First-principles data

r2SCAN+rVV10 with HSE06 band edges run on R-3m KSmS2(10-14) deposited on P21/c SrBiO3(10-1) (remark: 4f levels left out) finished: valence band offset ΔEv (positive if lower in SrBiO3) = -0.0321 eV, conduction band offset ΔEc (positive if lower in SrBiO3) = 1.97 eV
r2SCAN+rVV10 with HSE06 band edges run on R-3c NdAlO3(0001) deposited on P63mc BeO(0001)A, lattice match 2 (remark: 4f levels left out) finished: valence band offset ΔEv (positive if lower in BeO) = 3.70 eV, conduction band offset ΔEc (positive if lower in BeO) = -0.214 eV
r2SCAN+rVV10 with HSE06 band edges run on Pm-3m KMgH3(110) deposited on I-42d CuInSe2(110) finished: valence band offset ΔEv (positive if lower in CuInSe2) = -2.20 eV, conduction band offset ΔEc (positive if lower in CuInSe2) = 0.679 eV
r2SCAN+rVV10 with HSE06 band edges run on P-3m1 MgO2H2(0001) deposited on P63/mmc MoTe2(0001) finished: valence band offset ΔEv (positive if lower in MoTe2) = -0.538 eV, conduction band offset ΔEc (positive if lower in MoTe2) = 4.80 eV
r2SCAN+rVV10 with HSE06 band edges run on P-3m1 MgCl2(0001) on P-3m1 MgO2H2(0001) finished: valence band offset ΔEv (positive if lower in MgO2H2) = -3.43 eV, conduction band offset ΔEc (positive if lower in MgO2H2) = -2.97 eV
r2SCAN+rVV10 with HSE06 band edges run on Pnma LaAsTe(001) deposited on F-43m SiC(110), lattice match 2 finished: valence band offset ΔEv (positive if lower in SiC) = 1.62 eV, conduction band offset ΔEc (positive if lower in SiC) = -0.144 eV
r2SCAN+rVV10 with HSE06 band edges run on P-6c2 BaTiSi3O9(0001) deposited on P-3m1 La2O3(0001) finished: valence band offset ΔEv (positive if lower in La2O3) = -1.39 eV, conduction band offset ΔEc (positive if lower in La2O3) = -1.59 eV
r2SCAN+rVV10 with HSE06 band edges run on R-3m CuAlO2(01-12) deposited on Fd-3m Ge(100) finished: valence band offset ΔEv (positive if lower in Ge) = -2.19 eV, conduction band offset ΔEc (positive if lower in Ge) = 0.632 eV
r2SCAN+rVV10 with HSE06 band edges run on Pnma GeS(100) deposited on P4/nmm BiOI(001) finished: valence band offset ΔEv (positive if lower in BiOI) = 1.82 eV, conduction band offset ΔEc (positive if lower in BiOI) = 1.50 eV
r2SCAN+rVV10 with HSE06 band edges run on P-3m1 SrZn2As2(0001) on P63/mmc WSe2(0001) finished: valence band offset ΔEv (positive if lower in WSe2) = 0.588 eV, conduction band offset ΔEc (positive if lower in WSe2) = 0.260 eV
r2SCAN+rVV10 with HSE06 band edges run on F-43m GaSb(110) on Fm-3m CaF2(110) finished: valence band offset ΔEv (positive if lower in CaF2) = 5.65 eV, conduction band offset ΔEc (positive if lower in CaF2) = -3.22 eV
r2SCAN+rVV10 with HSE06 band edges run on Fd-3m MgRh2O4(100) on I-42d AgGaS2(101) finished: valence band offset ΔEv (positive if lower in AgGaS2) = -0.883 eV, conduction band offset ΔEc (positive if lower in AgGaS2) = -0.0370 eV
r2SCAN+rVV10 with HSE06 band edges run on Cmcm Ta3N5(001) deposited on Pmc21 ScAlN2(100) [wurtzite (11-20)] finished: valence band offset ΔEv (positive if lower in ScAlN2) = -0.462 eV, conduction band offset ΔEc (positive if lower in ScAlN2) = -2.44 eV
r2SCAN+rVV10 with HSE06 band edges run on I4/mmm BaO2(001) on P-6m2 GaSe(0001) finished: valence band offset ΔEv (positive if lower in GaSe) = -0.415 eV, conduction band offset ΔEc (positive if lower in GaSe) = 1.66 eV
r2SCAN+rVV10 with HSE06 band edges run on R-3c Al2O3(0001) deposited on Imm2 SrSi6N8(010) finished: valence band offset ΔEv (positive if lower in SrSi6N8) = -1.29 eV, conduction band offset ΔEc (positive if lower in SrSi6N8) = 2.47 eV
r2SCAN+rVV10 with HSE06 band edges run on R-3c Ga2O3(0001) on P-3m1 HfS2(0001) finished: valence band offset ΔEv (positive if lower in HfS2) = -0.0238 eV, conduction band offset ΔEc (positive if lower in HfS2) = 2.76 eV
r2SCAN+rVV10 with HSE06 band edges run on F-43m LiZnP(110) deposited on Pm-3m BaSnO3(100), lattice match 2 finished: valence band offset ΔEv (positive if lower in BaSnO3) = 2.85 eV, conduction band offset ΔEc (positive if lower in BaSnO3) = 2.12 eV
r2SCAN+rVV10 with HSE06 band edges run on I4/mcm KInTe2(110) deposited on P21/c ZrO2(11-1) finished: valence band offset ΔEv (positive if lower in ZrO2) = 2.72 eV, conduction band offset ΔEc (positive if lower in ZrO2) = -0.877 eV
r2SCAN+rVV10 with HSE06 band edges run on Fm-3m NaCl(100) deposited on Pnma CaTiO3(010) finished: valence band offset ΔEv (positive if lower in CaTiO3) = -0.153 eV, conduction band offset ΔEc (positive if lower in CaTiO3) = 2.61 eV
r2SCAN+rVV10 with HSE06 band edges run on I41/a SrMoO4(001) deposited on Pnma GdScO3(100) (remark: 4f levels left out) finished: valence band offset ΔEv (positive if lower in GdScO3) = -1.47 eV, conduction band offset ΔEc (positive if lower in GdScO3) = -2.57 eV
r2SCAN+rVV10 with HSE06 band edges run on Fm-3m PbS(110) deposited on Fd-3m Lu2Sn2O7(110) finished: valence band offset ΔEv (positive if lower in Lu2Sn2O7) = 3.49 eV, conduction band offset ΔEc (positive if lower in Lu2Sn2O7) = -0.519 eV
r2SCAN+rVV10 with HSE06 band edges run on R3m RbIO3(11-20) deposited on Fd-3m Si(110) finished: valence band offset ΔEv (positive if lower in Si) = -1.44 eV, conduction band offset ΔEc (positive if lower in Si) = 1.03 eV
r2SCAN+rVV10 with HSE06 band edges run on P-43m Cu3TaSe4(110) deposited on P42/mnm SnO2(100) finished: valence band offset ΔEv (positive if lower in SnO2) = 2.79 eV, conduction band offset ΔEc (positive if lower in SnO2) = 2.34 eV
r2SCAN+rVV10 with HSE06 band edges run on R3m InSe(0001) deposited on Fm-3m ZrO2(111) finished: valence band offset ΔEv (positive if lower in ZrO2) = 2.09 eV, conduction band offset ΔEc (positive if lower in ZrO2) = -1.78 eV